First-principles data

formula  space group  system  theory  result
orthorhombic ZnCrO4  Cmcm  temperature: 300  r²SCAN  c-axis lattice thermal conductivity at 300 K from the Boltzmann transport equation with r2SCAN 3.72 W/m-K; relative increase in r²SCAN κ_lat at T = 300 K on removing phonon-isotope scattering 1.1 %
trigonal La2O2Te  P-3m1  temperature: 300  r²SCAN  c-axis lattice thermal conductivity at 300 K from the Boltzmann transport equation with r2SCAN 8.89 W/m-K
triclinic YScTe2SeS  P1  temperature: 300  r²SCAN  c-axis lattice thermal conductivity at 300 K from the Boltzmann transport equation with r2SCAN 1.15 W/m-K
rhombohedral TlScSe2  R-3m  temperature: 300  r²SCAN  c-axis lattice thermal conductivity at 300 K from the Boltzmann transport equation with r2SCAN 0.88 W/m-K